compound; space group; case; functional; remark; result; lab value
CsCl-type CsAu; Pm-3m; -; r²SCAN; -; E_form -0.37 eV/atom; -
Al3CNb3; Fd-3m, no. 227; -; r²SCAN; -; magnetic moment 0.00 μB/atom; -
B2Ir5Sc2Sn; P4/mbm, no. 127; (201) facet; r²SCAN; -; surface energy σ 1.96 J m⁻²; -
B8O3S6; P321, no. 150; (01-12) facet; r2SCAN+rVV10; may be polar; surface energy σ 0.55 J m⁻²; -
Ni3PdSb3; R-3m, no. 166; -; r2SCAN+rVV10; -; E_form -0.25 eV/atom; -
CaN2Sn; I-42d, no. 122; (001) facet; r2SCAN+rVV10; -; surface energy σ 1.43 J m⁻²; -
Mg2Pd3Ti2O12; P2/m; -; r2SCAN+U; -; volume 12.2 Å^3/atom; -
Fe2O5Ti; Cmc2_1, no. 36; -; r2SCAN+U; -; compression modulus 59 GPa; -
Co2PdIn2; I4/mmm; -; r²SCAN; -; magnetic moment 0.00 μB/atom; -
CoRuF6; P-1; -; r2SCAN+U+rVV10; -; compression modulus 46 GPa; -
Fe2Te3; C2/m, no. 12; -; r2SCAN+rVV10; -; volume 23.1 Å^3/atom; -
B3CsF12Mg; R3c, no. 161; -; HSE06; -; calculated energy band gap 10.27 eV; -
AuLuOsSc; P4/nmm, no. 129; -; r²SCAN; -; "volumetric mass density 13.48 g/cm³; E_coh 5.57 eV/atom; DOS at EF 0.518 per eV per atom"; -
Mn3Zn2Ge5; Aem2; -; r²SCAN; -; magnetic moment 0.00 μB/atom; -
Fe5P3Y; Pnma, no. 62; double counting: fixed, bands: r2scan, kelvin: 600; r2SCAN+DMFT at 600 K with a fixed double counting, paramagnetic; -; "paramagnetic DMFT band gap 0.0 eV; largest screened local moment along one axis from paramagnetic DMFT 1.01 μ_B; largest DMFT instantaneous on-site magnetic moment (z component) 2.03 μ_B"; -
MnGeBO5; P-1; -; r2SCAN+U; -; magnetic moment 0.00 μB/atom; -
antiperovskite Mn3NRh; -; -; r²SCAN; -; magnetic moment 0.00 μB/atom; -
H3Os2V2; Pbam, no. 55; (010) facet; r²SCAN; -; surface energy σ 1.84 J m⁻²; -
K4BN2Cl; C2/m; -; r²SCAN; -; volume 20.9 Å^3/atom; -
CMoNb; Fdd2, no. 43; -; r²SCAN; -; volume 13.1 Å^3/atom; -
GeV2S5; P-4m2; -; r2SCAN+rVV10; -; "maximum local moment m_max 1.71 μ_B; spontaneous magnetization 0.00 T; energy of the lowest non-ferromagnetic order relative to the ferromagnetic state -23 meV per magnetic atom"; -
Pd3SV; Cc, no. 9; (11-1) facet; r²SCAN; -; surface energy σ 0.61 J m⁻²; -
AgGaS2; Fd-3m, no. 227; -; r²SCAN; -; E_form -0.43 eV/atom; AgGaS2 (I-42d): formation enthalpy -302.8 kJ/mol (298 K, EMF)
Ag2MgW; Fm-3m, no. 225; -; r²SCAN; -; E_form 0.72 eV/atom; -